First-principles data

huntite-type LaFe3(BO3)4, (11-23) face, O termination above 2 O and LaO, from the bulk band edges
functional: HSE06
electron affinity: 3.77 eV

Ga2Se3 in I41md, (101) face, a half layer of Ga termination above Se, from the bulk band edges
functional: r2SCAN+rVV10
electron affinity: 3.73 eV

SrB4O7 in Pmn21, (100) face, a half layer of SrO termination above B, from the bulk band edges
functional: HSE06
electron affinity: -3.06 eV

Si2BAs in I-42d, (101) surface, ending in half a plane of Si over As, from the bulk band edges
functional: r2SCAN
electron affinity: 4.69 eV

Rb3BP2 in C2/c, (001) face, Rb termination above P, from the bulk band edges
functional: r2SCAN+rVV10
electron affinity: 0.28 eV

Al2Si2O5(OH)4 in Cc, (010) surface, ending in SiO (out of AlSiO2H) over O, O, H, AlOH (out of AlSiO2H) and SiO2, from the bulk band edges
functional: HSE06
electron affinity: 2.06 eV

(H3O)CdCl3 in Pnma, (001) face, H termination above O, from the bulk band edges
functional: r2SCAN+rVV10
electron affinity: 2.64 eV

CdBeTe2 in I-42d, (102) face, Te termination above Cd2Be2Te2, from the bulk band edges
functional: r2SCAN+rVV10
electron affinity: 3.21 eV